{"compound": "zirconium orthogermanate", "space_group": "Cmmm", "method": "LDA (VWN)", "mean electron mass [m_e]": 0.35}
{"compound": "GeO2", "space_group": "Cc", "method": "vdW-DF-cx", "mean electron mass [m_e]": 0.49}
{"compound": "divanadium pentoxide", "space_group": "C2/m", "method": "DFT (PBEsol)", "mean electron mass [m_e]": 1.95}
{"compound": "Cs2LiVS4", "space_group": "Fddd", "method": "DFT (PBE)", "mean electron mass [m_e]": 1.70}
{"compound": "La2PbS4", "space_group": "I-42d", "system": "+1.5% uniaxial strain along [110]", "method": "DFT (PBE)", "remark": "doubtful", "mean electron mass [m_e]": 0.53}
{"compound": "Al2AsSb", "space_group": "P3m1", "system": "+1% uniaxial strain parallel to [0001]", "method": "DFT (PBE)", "remark": "doubtful: the gap is so narrow that the bands may be inverted", "mean electron mass [m_e]": 0.08}
{"compound": "SrMgCl4", "space_group": "R-3m", "method": "LDA (VWN)", "mean electron mass [m_e]": 0.37}
{"compound": "LiBiTiSnO6", "space_group": "R3", "system": "+2.25% strain along [11-20], no Poisson relaxation", "method": "DFT (r2SCAN)", "remark": "doubtful", "mean electron mass [m_e]": 3.62}